First-principles data

## o-HfO₂ (space group Pca2₁)
r²SCAN results
total energy relative to the CaF₂-type structure: -61.36 meV atom⁻¹

## ZrO2 (space group Pca21)
r²SCAN results
total energy relative to the CaF₂-type structure: -39.38 meV atom⁻¹

## PbCl2-type CaF₂
PET-MAD-S 1.6+D3(BJ) (machine-learned potential) results
total energy relative to the CaF₂-type structure: 25.40 meV atom⁻¹